We ran r²SCAN on Zr in P63/mmc (in tension along [2-1-10], other stresses relaxed) and found that its min. Zr-Zr distance at max. stress (neighbors defined at zero strain) is 3.16 Å and its length of the longest original Zr–Zr bond at the stress maximum is 3.42 Å.